DFT results

Crystal; Space group; System; Method; Remark; Total magnetization of the cell [μ_B]; Maximum local spin moment [μ_B]
Na2NiPbO4; P2/m; neutral Pb_Ni defect, 32 atoms per supercell; DFT-r2SCAN; -; 6; 1.672
Ge3N4; I41/amd; Nb substituting for Ge (4-fold site), 1 in 12; TM; doubtful: the moment doesn't fit the electron count, so bands are partly filled on this k-mesh; 0.750; 0.460
Mg2Cr3GaS8; R-3m; neutral Mg_Cr defect, 28 atoms per supercell; r2SCAN+rVV10; not the ground state; 14; 2.886
MgVO3; Cmcm; Au_V defect, 25% Au-doped; r2SCAN+rVV10; -; 2; 0.741
cesium nickel tribromide (CsNiBr3); P63/mmc; neutral V_Br defect, 30 atoms per supercell; DFT-PBEsol; -; 11; 1.368
LiAgAl2S4; I-4; Sb_S defect, sublattice concentration 1/16; SOGGA; -; 0.998; 0.244
WMo3S6Te2; P3m1; Fe_Mo defect (site 3 of 3), 8.33% Fe-doped; mTASK; doubtful: the moment doesn't fit the electron count, so bands are partly filled on this k-mesh; 2.647; 3.202
GST124 (GeSb2Te4); R3m; Pt_Ge defect, sublattice concentration 1/4; DFT (LDA); doubtful; 0.437; 0.069